First-principles data

the reaction MoOI* → MoI* + O* on Mo(321) by harmonic transition-state theory on RPBE//rev-vdW-DF2 => log10 of the forward rate constant in s⁻¹ at 200 °C 6.2, log10 of the forward rate constant in s⁻¹ at 300 °C 7.4, log10 of the forward rate constant in s⁻¹ at 400 °C 8.2, log₁₀(k_−1/s⁻¹), reverse step, per site with θ = 1 for each reacting adsorbate, T = 300 °C 7.5
reaction cyclo[C(CH2CH3)(SiH3)CHCHCHCH]* → cyclo[C(CH2CH3)(SiH2)CHCHCHCH]* + H* on Ni/Si-terminated NiSi(010) (axes b < a < c) by harmonic transition-state theory on optB88-vdW//rev-vdW-DF2 (remark: the same calculation in rev-vdW-DF2 missed its lab check on barriers) => log10 of the forward rate constant in s⁻¹ at 200 °C 12.6, log10 of the forward rate constant in s⁻¹ at 300 °C 12.8, log10 of the forward rate constant in s⁻¹ at 400 °C 12.8, log₁₀(k_−1/s⁻¹), reverse step, per site with θ = 1 for each reacting adsorbate, T = 300 °C 8.2, common logarithm of the reaction probability per molecule striking the surface from the gas at 300 °C 0.0
dissociation of Ti(CH3CH(CH3)O)* into Ti* and CH3CH(CH3)O* on Al-terminated Al3Ti(110) by harmonic transition-state theory on RPBE//rev-vdW-DF2 (remark: the program warned about an electronic state) => log10 of the forward rate constant in s⁻¹ at 200 °C -1.4, log10 of the forward rate constant in s⁻¹ at 300 °C 1.0, log10 of the forward rate constant in s⁻¹ at 400 °C 2.7, log₁₀(k_−1/s⁻¹), reverse step, per site with θ = 1 for each reacting adsorbate, T = 300 °C 9.9
reaction Ti(CH3NCH2)(N(CH3)2)Cl2* → Ti(N(CH3)2)Cl2* + CH3NCH2* on Si/Ti-terminated C54-TiSi2(131) (axes a < b < c) by harmonic transition-state theory on r2SCAN+rVV10//rev-vdW-DF2 (remark: the same calculation in rev-vdW-DF2 missed its lab check on barriers) => log10 of the forward rate constant in s⁻¹ at 200 °C 9.8, log10 of the forward rate constant in s⁻¹ at 300 °C 10.3, log10 of the forward rate constant in s⁻¹ at 400 °C 10.7, log₁₀(k_−1/s⁻¹), reverse step, per site with θ = 1 for each reacting adsorbate, T = 300 °C 2.4
reaction IrCp(CO)* → Ir(CO)* + (Cp)* on Ir(111) by harmonic transition-state theory on optB88-vdW//rev-vdW-DF2 (remark: the same calculation in rev-vdW-DF2 missed its lab check on barriers) => log10 of the forward rate constant in s⁻¹ at 200 °C 6.0, log10 of the forward rate constant in s⁻¹ at 300 °C 7.0, log10 of the forward rate constant in s⁻¹ at 400 °C 7.7, log₁₀(k_−1/s⁻¹), reverse step, per site with θ = 1 for each reacting adsorbate, T = 300 °C 8.7
Pt(PF3)* → Pt* + PF3* on the Si-terminated PtSi(011) surface (b < a < c) by harmonic transition-state theory on r2SCAN+rVV10//rev-vdW-DF2 (remark: the same calculation in rev-vdW-DF2 missed its lab check on barriers) => log10 of the forward rate constant in s⁻¹ at 200 °C -6.1, log10 of the forward rate constant in s⁻¹ at 300 °C -2.6, log10 of the forward rate constant in s⁻¹ at 400 °C -0.2, log₁₀(k_−1/s⁻¹), reverse step, per site with θ = 1 for each reacting adsorbate, T = 300 °C 11.6
reaction HI* + F* → HF* + I* on Ru(0001) precovered with 11.8 O per nm², cell cross-section 1.02 nm^2 by harmonic transition-state theory on rev-vdW-DF2 (remark: this method missed its lab check on clean surfaces' barriers; the barrier may be too low, as DFT didn't follow the whole path; DFT didn't follow the whole path) => log10 of the site-normalized forward rate constant in s⁻¹ at unit coverages, 200 °C 6.4, log10 of the site-normalized forward rate constant in s⁻¹ at unit coverages, 300 °C 7.5, log10 of the site-normalized forward rate constant in s⁻¹ at unit coverages, 400 °C 8.2, log₁₀(k_−1/s⁻¹), reverse step, per site with θ = 1 for each reacting adsorbate, T = 300 °C -3.5
the reaction Ni(CH2CHCH)* → Ni* + CH2CHCH* on Al/Ni-terminated NiAl(110) precovered with 6.4 Al(CH3) per nm², 0.94 nm² cell by harmonic transition-state theory on rev-vdW-DF2 (remark: this method missed its lab check on clean surfaces' barriers; the layer rearranges into a higher form than its reference, and a lower one may exist; an adsorbed state may be short-lived; the barrier may be far too high, as the path may not begin at the reactant's lowest pose; the saddle has no imaginary mode on a rigid slab; the barrier may be too low, as DFT didn't follow the whole path) => log10 of the forward rate constant in s⁻¹ at 200 °C 2.3, log10 of the forward rate constant in s⁻¹ at 300 °C 4.1, log10 of the forward rate constant in s⁻¹ at 400 °C 5.4, log₁₀(k_−1/s⁻¹), reverse step, per site with θ = 1 for each reacting adsorbate, T = 300 °C 1.6
CH2NH2* dissociation to CHNH2* + H* on the TiN(100) surface exposing both N and Ti by harmonic transition-state theory on RPBE//rev-vdW-DF2 => log10 of the forward rate constant in s⁻¹ at 200 °C -2.4, log10 of the forward rate constant in s⁻¹ at 300 °C 0.4, log10 of the forward rate constant in s⁻¹ at 400 °C 2.3, log₁₀(k_−1/s⁻¹), reverse step, per site with θ = 1 for each reacting adsorbate, T = 300 °C 12.5
dissociation of adsorbed CHCCH into adsorbed CHCC and H on Mo/Si-terminated tetragonal MoSi2(110) by harmonic transition-state theory on rev-vdW-DF2 (remark: this method missed its lab check on barriers; a much lower path may exist) => log10 of the forward rate constant in s⁻¹ at 200 °C -1.5, log10 of the forward rate constant in s⁻¹ at 300 °C 1.3, log10 of the forward rate constant in s⁻¹ at 400 °C 3.3, log₁₀(k_−1/s⁻¹), reverse step, per site with θ = 1 for each reacting adsorbate, T = 300 °C 6.7
fragmentation of adsorbed SiHN(CH3)2 into N(CH3)2 and SiH adspecies on Si-terminated CoSi2(111) by harmonic transition-state theory on r2SCAN+rVV10//rev-vdW-DF2 (remark: the same calculation in rev-vdW-DF2 missed its lab check on barriers) => log10 of the forward rate constant in s⁻¹ at 200 °C 8.6, log10 of the forward rate constant in s⁻¹ at 300 °C 9.4, log10 of the forward rate constant in s⁻¹ at 400 °C 10.0, log₁₀(k_−1/s⁻¹), reverse step, per site with θ = 1 for each reacting adsorbate, T = 300 °C 7.6
elementary step RuO(OH)* → RuO2* + H* on the Ru/Si-terminated (110) surface of RuSi in the CsCl structure type by harmonic transition-state theory on rev-vdW-DF2 (remark: this method missed its lab check on barriers) => log10 of the forward rate constant in s⁻¹ at 200 °C 3.5, log10 of the forward rate constant in s⁻¹ at 300 °C 5.2, log10 of the forward rate constant in s⁻¹ at 400 °C 6.4
reaction Ir(acac)(CO)2* → Ir(acac)(CO)* + CO* on Si-terminated IrSi(011) (axes b < a < c) precovered with 6.4 Cl per nm², 1.57 nm² cell, acac: acetylacetonate by harmonic transition-state theory on rev-vdW-DF2 (remark: this method missed its lab check on clean surfaces' barriers; the surface itself rearranges; the layer rearranges into a higher form than its reference, and a lower one may exist; may be too fast, as any rise to the separated fragments isn't counted) => log10 of the forward rate constant in s⁻¹ at 200 °C 9.6, log10 of the forward rate constant in s⁻¹ at 300 °C 10.2, log10 of the forward rate constant in s⁻¹ at 400 °C 10.6, common logarithm of the reaction probability per surface collision from the gas phase at 300 °C, layer blocking not included 0.0
Al(CH3)3F* dissociation to Al(CH3)3* + F* at the (111) surface of rhodium by harmonic transition-state theory on RPBE//rev-vdW-DF2 (remark: a bond is so stretched that an adsorbate may be little more than its pieces; a pose with a barely broken bond is lower; only an estimate, as no saddle converged) => log10 of the forward rate constant in s⁻¹ at 200 °C 4.0, log10 of the forward rate constant in s⁻¹ at 300 °C 5.3, log10 of the forward rate constant in s⁻¹ at 400 °C 6.3
NH3* + F* -> NH2* + HF* on Cu (111) by harmonic transition-state theory on rev-vdW-DF2 (remark: this method missed its lab check on barriers) => log10 of the site-normalized forward rate constant in s⁻¹ at unit coverages, 200 °C 5.5, log10 of the site-normalized forward rate constant in s⁻¹ at unit coverages, 300 °C 6.7, log10 of the site-normalized forward rate constant in s⁻¹ at unit coverages, 400 °C 7.5, log₁₀(k_−1/s⁻¹), reverse step, per site with θ = 1 for each reacting adsorbate, T = 300 °C 12.0
reaction Al(EtCp)(CH3)* → Al(EtCp)* + CH3* on Al-terminated RuAl(100) by harmonic transition-state theory on rev-vdW-DF2 (remark: this method missed its lab check on barriers) => log10 of the forward rate constant in s⁻¹ at 200 °C -0.9, log10 of the forward rate constant in s⁻¹ at 300 °C 1.6, log10 of the forward rate constant in s⁻¹ at 400 °C 3.3, log₁₀(k_−1/s⁻¹), reverse step, per site with θ = 1 for each reacting adsorbate, T = 300 °C 4.8
ligand dissociation step Al(N(CH3)2)(C2H5)2_ads → Al(C2H5)2_ads + N(CH3)2_ads on the Al-terminated Al3Ta(110) slab by harmonic transition-state theory on rev-vdW-DF2 (remark: this method missed its lab check on barriers) => log10 of the forward rate constant in s⁻¹ at 200 °C 4.9, log10 of the forward rate constant in s⁻¹ at 300 °C 6.4, log10 of the forward rate constant in s⁻¹ at 400 °C 7.5, log₁₀(k_−1/s⁻¹), reverse step, per site with θ = 1 for each reacting adsorbate, T = 300 °C 7.8, common logarithm of the reaction probability per molecule striking the surface from the gas at 300 °C 0.0
the reaction NbF* + H* → Nb* + HF* on Si-terminated NbSi2(10-12) by harmonic transition-state theory on RPBE//rev-vdW-DF2 (remark: only an estimate, as no saddle converged) => log10 of the site-normalized forward rate constant in s⁻¹ at unit coverages, 200 °C -10.9, log10 of the site-normalized forward rate constant in s⁻¹ at unit coverages, 300 °C -6.4, log10 of the site-normalized forward rate constant in s⁻¹ at unit coverages, 400 °C -3.2
splitting of chemisorbed CH2CH into adsorbed CH2C and a hydrogen adatom on Si-terminated NiSi2(111) by harmonic transition-state theory on rev-vdW-DF2 (remark: this method missed its lab check on barriers) => log10 of the forward rate constant in s⁻¹ at 200 °C -2.2, log10 of the forward rate constant in s⁻¹ at 300 °C 0.3, log10 of the forward rate constant in s⁻¹ at 400 °C 2.0, log₁₀(k_−1/s⁻¹), reverse step, per site with θ = 1 for each reacting adsorbate, T = 300 °C 5.6
splitting of chemisorbed SiHCl2 into adsorbed SiCl2 and a hydrogen adatom on Si-terminated TaSi2(10-12) by harmonic transition-state theory on r2SCAN+rVV10//rev-vdW-DF2 (remark: the same calculation in rev-vdW-DF2 missed its lab check on barriers) => log10 of the forward rate constant in s⁻¹ at 200 °C 10.8, log10 of the forward rate constant in s⁻¹ at 300 °C 11.3, log10 of the forward rate constant in s⁻¹ at 400 °C 11.6, log₁₀(k_−1/s⁻¹), reverse step, per site with θ = 1 for each reacting adsorbate, T = 300 °C 9.7
splitting of WO(C2H4)Cl3* into co-products WOCl3* and C2H4* on the (110) face of tungsten by harmonic transition-state theory on optB88-vdW//rev-vdW-DF2 (remark: the same calculation in rev-vdW-DF2 missed its lab check on barriers; a bond is so stretched that an adsorbate may be little more than its pieces; the barrier may be far too high, as the path may not begin at the reactant's lowest pose; only an estimate, as no saddle converged) => log10 of the forward rate constant in s⁻¹ at 200 °C 4.0, log10 of the forward rate constant in s⁻¹ at 300 °C 6.0, log10 of the forward rate constant in s⁻¹ at 400 °C 7.5
CH3CH(C)NCHCNC(CH2)CH2* dissociation to CH3CH(C)NCHCNC(CH)CH2* + H* at the (111) surface of nickel by harmonic transition-state theory on r2SCAN+rVV10//rev-vdW-DF2 (remark: the same calculation in rev-vdW-DF2 missed its lab check on barriers) => log10 of the forward rate constant in s⁻¹ at 200 °C 2.4, log10 of the forward rate constant in s⁻¹ at 300 °C 4.3, log10 of the forward rate constant in s⁻¹ at 400 °C 5.7, log₁₀(k_−1/s⁻¹), reverse step, per site with θ = 1 for each reacting adsorbate, T = 300 °C 7.8
NH* + O* → OH* + N* on RhAl (110), mixed Al–Rh terminated surface by harmonic transition-state theory on optB88-vdW//rev-vdW-DF2 (remark: the same calculation in rev-vdW-DF2 missed its lab check on barriers) => log10 of the site-normalized forward rate constant in s⁻¹ at unit coverages, 200 °C -8.9, log10 of the site-normalized forward rate constant in s⁻¹ at unit coverages, 300 °C -5.1, log10 of the site-normalized forward rate constant in s⁻¹ at unit coverages, 400 °C -2.5, log₁₀(k_−1/s⁻¹), reverse step, per site with θ = 1 for each reacting adsorbate, T = 300 °C 3.7
reaction Al(CH3CH(CH2)CH3)2* → Al(CH3CH(CH2)CH3)* + CH3CH(CH2)CH3* on Al-terminated θ-CuAl2(001) by harmonic transition-state theory on rev-vdW-DF2 (remark: this method missed its lab check on barriers) => log10 of the forward rate constant in s⁻¹ at 200 °C 10.3, log10 of the forward rate constant in s⁻¹ at 300 °C 10.7, log10 of the forward rate constant in s⁻¹ at 400 °C 10.9, log₁₀(k_−1/s⁻¹), reverse step, per site with θ = 1 for each reacting adsorbate, T = 300 °C 9.7